{"formula": "amorphous ternary oxide containing indium and gallium in a mole ratio of 1 to 5", "case": "Ga atom (bonded to 5 O; 3.73 Å from the defect) at an O vacancy holding one H (charge -1; as H on metal; the missing O was bonded to 3 Ga; nearest metals Ga at 1.8 Å, Ga at 1.8 Å, Ga at 2.0 Å, Ga at 3.3 Å and Ga at 3.6 Å)", "xc": "LAK on r2SCAN geometries", "remark": "such values missed their lab check; a learned potential made the glass; metals trap two of the electrons, and in HSE06 such forms are almost never as stable as charge +1", "⁷¹Ga C_Q [MHz]": 16.9}
{"formula": "amorphous ternary oxide containing gallium and zinc in a mole ratio of 5 to 1", "case": "Ga atom (bonded to 5 O; 3.55 Å from the defect) at an O vacancy (charge 0; the missing O was bonded to 1 Ga and 2 Zn; nearest metals Ga at 1.5 Å, Zn at 1.6 Å, Zn at 2.5 Å, Ga at 3.2 Å and Ga at 3.5 Å)", "xc": "HSE06 on r2SCAN geometries", "remark": "such values missed their lab check; a learned potential made the glass", "⁷¹Ga C_Q [MHz]": -8.8}
{"formula": "amorphous mixed oxide of indium, gallium and zinc in the atomic proportions 1:4:1", "case": "Ga atom (bonded to 6 O; to 5 O without the defect; 2.53 Å from the defect) at an O vacancy holding two H (charge +2; as one H on metal and a hydroxyl; the missing O was bonded to 1 In, 1 Ga and 2 Zn; nearest metals Zn at 1.9 Å, Zn at 2.0 Å, Ga at 2.2 Å, In at 2.4 Å and Ga at 3.5 Å)", "xc": "DFT (r2SCAN)", "remark": "such values missed their lab check; a learned potential made the glass; the structure isn't a minimum in HSE06", "⁷¹Ga C_Q [MHz]": -39.8, "EFG asymmetry parameter η": 0.19}
{"formula": "amorphous ternary oxide containing indium and gallium in a mole ratio of 1 to 2", "case": "Ga atom (bonded to 4 O; 3.36 Å from the defect) at an O vacancy (charge 0; the missing O was bonded to 1 In and 2 Ga; nearest metals Ga at 1.7 Å, In at 1.8 Å, Ga at 2.4 Å, Ga at 3.4 Å and Ga at 3.4 Å)", "xc": "DFT (r2SCAN)", "remark": "such values missed their lab check; a learned potential made the glass; it may ionize in a larger cell", "⁷¹Ga C_Q [MHz]": 32.0, "EFG asymmetry parameter η": 0.04}
{"formula": "amorphous ternary oxide containing gallium and zinc in a mole ratio of 2 to 1", "case": "Ga atom (bonded to 4 O; 3.41 Å from the defect) at an O vacancy holding two H (charge +2; as one H on metal and a hydroxyl; the missing O was bonded to 2 Ga and 1 Zn; nearest metals Zn at 1.7 Å, Ga at 1.8 Å, Ga at 3.1 Å, Ga at 3.3 Å and Ga at 3.3 Å)", "xc": "LAK on r2SCAN geometries", "remark": "such values missed their lab check; a learned potential made the glass; includes a lasting rearrangement of the glass", "⁷¹Ga C_Q [MHz]": 16.6}